DFT results

Calculations on CaPb2Se3 in I4/mmm with SevenNet-l3i5 (machine-learned potential) yield an enthalpy of formation of -1.04 eV atom⁻¹.

Calculations on Sr2PtCoSi2 in P-4m2 (-0.8% isotropic strain within the (001) plane) with HSE06 yield a density of states within about 0.2 eV of the Fermi energy of 0.244 states/eV per atom.

Calculations on C10H4Br4N2 in Cc with r²SCAN+D3(BJ) yield a directional harmonic mean hole mass ⟨1/m_h*⟩⁻¹ of 5.866 mₑ.

With SevenNet-0 (machine-learned potential), we obtain for Rh6AgCu in C2/m a V/N of 14.4 A^3/atom.

With PET-OMat-S (machine-learned potential), we obtain for Eu2H3Cl in P-3m1 (+2.4% isotropic strain within the (0001) plane) a V/N of 16.6 A^3/atom.

With LDA, we obtain for face-centered cubic gold ((111)-plane biaxial strain: +1.5%, cell clamped out of plane) (remark: doubtful) an energy difference ΔE with respect to the unstrained lattice of 8.658 meV per atom.

Calculations on Fe3CuO in Pm-3m with BEEF-vdW yield a V/N of 11.4 A^3/atom.

Calculations on Mg2Cd3S2Te3 in R3m (constrained to the Mg2Zn3S2Te3 lattice) with GW (G₀W₀@r²SCAN) yield a computed band gap of 1.64 eV.